Calculated properties

According to r²SCAN+rVV10, InGeTe3 [R-3] has an absolute value of the nuclear quadrupole coupling constant of germanium of 22.5 MHz, a highest Ge NQR frequency of 3.74 MHz, an EFG Vzz (Te) of 37.8 ×10²¹ V/m² and a η of the EFG at Te of 0.06.

According to DFT (r2SCAN), HfIrPdGa [I-4m2, tetragonal] has a calculated band-gap energy (incl. SOC) of 0.00 eV.

According to r²SCAN+rVV10, C18H10CrN2O6 [P-1, triclinic] has an E_f of -0.22 eV atom⁻¹.

At the r²SCAN shifted to the HSE06 gap level, Na4Si2S5 [P-1, triclinic] shows a refractive index for 589 nm light polarised perpendicular to (010) of 2.05, a principal refractive index at 589 nm (3° from a) of 2.16 and an index of refraction at 589 nm for light polarized 17° from the c-axis of 2.19.

At the r²SCAN+rVV10 level, FrReCl6 [C2/c, monoclinic] shows a V/N of 27.9 A^3/atom.

At the DFT (r2SCAN) level, CaY2Mg [P4/mmm, tetragonal] shows a number of electrons in occupied 4d states per Y atom of 2.3 and a DOS-weighted average of E − EF over occupied Y 4d states of -0.84 eV.

According to r²SCAN+rVV10 shifted to the HSE06 gap, C18H16CoN6O2S2 [P-1] has a static refractive index n(0) of 1.80, an electronic contribution to the dielectric constant of 3.24, an index of refraction n for 589 nm light of 1.84, a Δn (long-wavelength limit) of 0.352, a refractive-index anisotropy at 589 nm of 0.393 and an Abbe coefficient of 23.

At the DFT (r2SCAN) level, Sc3CSF [P21/m, monoclinic] shows a NN Sc–F separation of 2.13 Å, a NN Sc–C separation of 2.23 Å and a NN Sc–S separation of 2.63 Å.

At the DFT (r2SCAN) level, Sr(PF6)F [P-1] shows a me* of 0.62 m₀.

According to hybrid DFT (HSE06), C14H8ClCuN4 [P2/c] has a calculated band gap Eg of 1.46 eV.

At the r²SCAN+rVV10 level, Rb2SnI2Br4 [I4/m, tetragonal] shows an E_f of -1.26 eV atom⁻¹.

According to DFT (r2SCAN), Pd8In2S [Immm, orthorhombic] has a V/N of 16.0 A^3/atom.

According to DFT (r2SCAN), Ni6CuAl5 [Immm] has a density of states at the Fermi energy of 0.47 per eV per atom.

At the r²SCAN + SOC level, Sc3Co7Ni2 [R-3m, rhombohedral] shows a Ni orbital moment for magnetization along the c axis of 0.040 μB and an orbital moment per Ni atom (M ∥ a) of 0.036 μB.

At the r²SCAN+rVV10 level, Na6CdI8 [Fm-3m] shows an EFG Vzz (Na) of 0.074 ×10²¹ V/m², a η of the EFG at Na of 0.61, an absolute value of the nuclear quadrupole coupling constant of sodium of 0.187 MHz, a highest Na NQR frequency of 0.099 MHz and an EFG Vzz (Cd) of 0.00 ×10²¹ V/m².

At the DFT (r2SCAN) level, GaZrSbO6 [P42nm, tetragonal] shows a 11 component of the elastic stiffness tensor in Voigt notation of 270 GPa, a 12 component of the elastic stiffness tensor in Voigt notation of 173 GPa, a 13 component of the elastic stiffness tensor in Voigt notation of 151 GPa, a 33 component of the elastic stiffness tensor in Voigt notation of 430 GPa, a 44 component of the elastic stiffness tensor in Voigt notation of 99.5 GPa and a 66 component of the elastic stiffness tensor in Voigt notation of 196 GPa.

At the DFT (r2SCAN) level, Fe2AlSi [Fm-3m, cubic] shows an energy width of the spin-wave spectrum of 99 meV.

According to r²SCAN+U, NaLi2NpBr6 [R3, rhombohedral] has a magnetic moment on the neptunium atom of 3.77 μB.

According to r²SCAN+U, InAlCr2O6 [R3, rhombohedral] has a volume magnetization μ0M of 0.69 T.

At the r²SCAN+rVV10 level, Na2PuZrTe4 [P2/m, monoclinic] shows an E_f of -1.22 eV atom⁻¹.

At the r²SCAN + SOC level, melilite-type strontium zinc silicate shows a spin-splitting energy ΔE (VB) of 0.00 meV and a spin-splitting energy ΔE (CB) of 0.00 meV.

According to DFT (r2SCAN), Rh3PdAl4 [P4/mmm, tetragonal] has a shear modulus μ of 92.4 GPa, an E-modulus of 240 GPa, a Poisson ratio (ν) of 0.30, a theoretical density of 8.05 g/cm^3, a modulus of hydrostatic compression of 201 GPa and a universal elastic anisotropy index of 0.50.

According to r²SCAN+U, K2PuBr4Cl2 [C2/m, monoclinic] has a ⟨V_Bader⟩(K) of 24.2 Å³, a ⟨V_Bader⟩(Pu) of 18.6 Å³, a ⟨V_Bader⟩(Br) of 41.8 Å³ and a ⟨V_Bader⟩(Cl) of 35.8 Å³.

At the DFT (r2SCAN) level, NbRhGa [P63/mmc, hexagonal] shows a number of electrons in occupied 4d states per Nb atom of 4.2, a DOS-weighted average of E − EF over occupied Nb 4d states of -2.77 eV, a number of electrons in occupied 4d states per Rh atom of 8.3, a DOS-weighted average of E − EF over occupied Rh 4d states of -3.12 eV, a number of electrons in occupied 4s states per Ga atom of 1.0 and a DOS-weighted average of E − EF over occupied Ga 4s states of -7.82 eV.